DFT results

Within GGA-PBEsol, Ca2Mo2NO5 (space group P4/mmm) is found to have a compression modulus of 208 GPa. the Ru-Rh-Ni-Al compound Ru3RhNiAl5 (space group P4mm) was studied in GGA-PBEsol, where its compression modulus equals 207 GPa. Within PET-OMAD-S (machine-learned potential), ZrTaN2 (zirconium tantalum nitride) (space group Pmma) is found to have a compression modulus of 274 GPa. the Hg-Fe-Rh-Al compound HgFeRh4Al2 (space group P4/mmm) was studied in HSE, where its compression modulus equals 202 GPa. Within MACE-MPA-0 (machine-learned potential), Mg3Be4STe6 (space group R3m) is found to have a compression modulus of 54 GPa. Cr7Ga (space group I4/mmm) was studied in GGA-PBEsol (remark: doubtful), where its compression modulus equals 135 GPa. Ca2GdIn9 (space group I4/mmm) was studied in SevenNet-l3i5 (machine-learned potential), where its compression modulus equals 39 GPa. Within SevenNet-0 (machine-learned potential), the Ta-V-Fe-Co compound Ta4V2FeCo (space group P4/mmm) is found to have a compression modulus of 240 GPa. CdSiO3 (space group R-3) was studied in WC, where its compression modulus equals 185 GPa. Within PET-OMat-S (machine-learned potential), the Mo-Pt-Ni compound MoPt4Ni4 (space group I4/mmm) is found to have a compression modulus of 218 GPa. the Ti-W-Co-Al compound Ti2W2CoAl7 (space group Imm2) was studied in EAM (force field), where its compression modulus equals 104 GPa. Within r²SCAN, the Sc-Pd-Ni-Ga compound ScPdNiGa (space group F-43m) is found to have a compression modulus of 144 GPa. KInS (potassium indium sulfide) (space group Cmcm) was studied in PET-MAD-S 1.6 (machine-learned potential), where its compression modulus equals 31 GPa. Be2Zn3S5 (beryllium zinc sulfide) (space group R3m) was studied in PET-MAD-S 1.6+D3(BJ) (machine-learned potential), where its compression modulus equals 85 GPa. the Ag-Ni-Al compound Ag2NiAl3 (space group P3m1) was studied in EAM (force field) (remark: doubtful: it relaxed to a cell whose proportions differ from the given one's by over 8%), where its compression modulus equals 103 GPa. Ba2Cu2Cr2TeS5 (space group Pm) was studied in GGA-PBEsol, where its compression modulus equals 59 GPa. Within MEAM (force field), Fe9Co2Mn (space group P4/mmm) is found to have a compression modulus of 185 GPa. Within SevenNet-l3i5 (machine-learned potential), Ca2Si3O8 (space group C2/m) is found to have a compression modulus of 143 GPa. Within GGA-PBEsol, the Nb-Ni-Al compound NbNi2Al (space group P4/mmm) (on the lattice of NbPd2Al) is found to have a compression modulus of 89 GPa. Within GGA-PBEsol, LiHf2N3 (space group P-3m1) is found to have a compression modulus of 147 GPa. Within r²SCAN, the Rh-Co compound RhCo5 (space group P-62m) is found to have a compression modulus of 233 GPa. V6SnPb (space group Pm-3) was studied in r²SCAN, where its compression modulus equals 171 GPa. BaAg2SiSe4 (space group I-42m) was studied in PET-MAD-S 1.6 (machine-learned potential), where its compression modulus equals 43 GPa. Within r²SCAN, Mg3HgS3Se (space group Amm2) (on the lattice of Cd3HgS3Se) is found to have a compression modulus of 39 GPa. the Ta-Ti compound Ta2Ti5 (space group C2/m) was studied in SevenNet-0 (machine-learned potential), where its compression modulus equals 126 GPa. Within PET-MAD-S 1.6 (machine-learned potential), CaCu2SiSe3Te (space group Amm2) (Cm order with 41% unlike pairs) is found to have a compression modulus of 54 GPa. Within HSE, SrSiOSe2 (space group P212121) is found to have a compression modulus of 23 GPa. Within SOGGA, Cd5MgSe4Te2 (space group P3m1) is found to have a compression modulus of 48 GPa. PoBiBr (space group P3m1) was studied in rev-vdW-DF2, where its compression modulus equals 25 GPa. Within r²SCAN, gupeiite (Fe3Si) is found to have a compression modulus of 175 GPa. Within PET-OMat-S (machine-learned potential), the Ti-Co compound Ti3Co5 (space group P4/mmm) is found to have a compression modulus of 157 GPa. Within LDA, beta-Po (remark: doubtful) is found to have a compression modulus of 52 GPa.